When NdMg2FeO6 (Pc) is calculated with DFT-r2SCAN, the formation energy is -2.5 eV atom⁻¹.
When LiBa₂Fe₂N₃ (C2/c) is calculated with DFT-r2SCAN, the max. atomic moment is 2.48 μB, the magnetic polarization J is 0.00 T and the magnetic energy difference ΔE = E_other − EFM (lowest-energy other order) is -432 meV per magnetic atom.
When CrRh₄ (I4/m) is calculated with DFT-r2SCAN, the theoretical VBM–CBM gap is 0.0 eV.
When BaRh2Ge2 (I4/mmm) is calculated with DFT-r2SCAN, the magnetic moment is 0.0 μB per atom.
We ran r²SCAN+rVV10 on half-Heusler LiMgSb (F4̄3m) and found that its atomic volume is 24 Å³ per atom.
We ran HSE06+D3 on C22H4O2F8 (P-1) and found that its magnetic moment is 0.0 μB per atom.
We ran DFT-r2SCAN on CrAlB (Cmcm) and found that its magnetic moment is 0.0 μB per atom.
When BaLa₂O₄ (Fd3̄m) is calculated with DFT-HSE06, the formation energy is -3.3 eV atom⁻¹.
We ran DFT-r2SCAN on GeV₄Te₄S₄ (F4̄3m) and found that its bulk elastic modulus is 40 GPa.
We ran DFT-r2SCAN on Pb₂HfZrO₆ (Cm) and found that its D_calc is 8.93 g/cc and its cohesive energy is 6.20 eV atom⁻¹.
We ran DFT-r2SCAN on TiFeNi₆ (P4/mmm) and found that its rigidity modulus is 104 GPa and its elastic modulus is 268 GPa.
We ran DFT-r2SCAN on the (01-18) surface of Ti5Si2C3 (R-3m) and found that its vacuum work function is 3.4 eV.
We ran DFT-r2SCAN on MoRhP (Pnma) and found that its D_calc is 9.39 g/cc, its formation energy ΔEcp relative to the most competing phases is 16 meV/atom, its cohesive energy is 5.46 eV atom⁻¹ and its N(EF) is 0.34 per eV per atom.
When InAlN2 (Pmc21) is calculated with DFT-HSE06, the theoretical direct gap Eg^dir is 2.51 eV. When Al0.5In0.5N (alloy, wurtzite, P63mc) is measured, the optical gap is 2.56 eV (film, sputtered on sapphire, degenerate n-type 10^20-10^21 cm-3, Burstein-Moss shifted).
When Co3Ga2 (P4/mmm) is calculated with the RPA on formation and cohesion (on r²SCAN's orbitals), the cohesive energy in the random-phase approximation is 3.80 eV atom⁻¹.
We ran r²SCAN+U+rVV10 on CdMn2I6 (P-31m) and found that its max. atomic moment is 4.63 μB, its magnetic polarization J is 0.00 T and its magnetic energy difference ΔE = E_other − EFM (lowest-energy other order) is -1 meV per magnetic atom.
We ran r²SCAN+U on Sn5W8O22 (P63/m) and found that its bulk elastic modulus is 74 GPa.
We ran DFT-r2SCAN on Y₂MoO₆ (P4₂/mnm) and found that its rigidity modulus is 69 GPa and its elastic modulus is 184 GPa.
We ran DFT-r2SCAN on bismuth phosphate (P2₁/m) and found that its magnetic moment is 0.0 μB per atom.
When Ba₂CoO₄ (Pnma) is calculated with DFT-r2SCAN, the magnetic moment is 0.0 μB per atom.
We ran DFT-r2SCAN on CaCu2P2 (I4/mmm) and found that its formation energy is -0.7 eV atom⁻¹.
When K₄ZrTe₄ (P4₂/nmc) is calculated with DFT-HSE06, the theoretical direct gap Eg^dir is 2.93 eV.
When Ti₂Ge (312) (I4/mcm) is calculated with DFT-r2SCAN, the vacuum work function is 4.0 eV.
When IrAsTe (P2₁3) is calculated with DFT-HSE06, the theoretical direct gap Eg^dir is 2.01 eV.
We ran DFT-r2SCAN on the (011) surface of Zr3ZnN (Cmcm) and found that its vacuum work function is 3.5 eV.
We ran r²SCAN+DMFT at 600 K with a fixed double counting on Re₃Fe (Pm3̄m) and found that its magnetic-ion contribution to the states at the poorer edge of the DMFT gap (0 if there is no gap or a wide band sets it) is 0.00 %.
We ran derived from r²SCAN and from the RPA on formation and cohesion (on r²SCAN's orbitals) on Pd4Au4Cd (I4/mmm) and found that its abs(ΔEf(RPA) − ΔEf(DFT)) is 0.006 eV atom⁻¹.
When AgMnF6 (P-1) is calculated with r²SCAN+U, the formation energy is -2.1 eV atom⁻¹.
We ran DFT-r2SCAN on NaRh₂O₄ (Fd3̄m) (remark: the magnetic order is undecided) and found that its magnetic moment is 0.0 μB per atom.
We ran DFT-r2SCAN on Li₃HgN (Pm3̄m) and found that its atomic volume is 13 Å³ per atom.
We ran DFT-r2SCAN on the (331) surface of MnNiRhIn (F-43m) and found that its surface energy σ is 1.7 J/m^2.
We ran AFQMC on cohesion (with the RPA's size correction) on lithium borocarbide (P6₃/mmc) and found that its E_coh (AFQMC) is 5.49 eV atom⁻¹ and its fraction of the cohesive energy due to electron correlation is 27 %.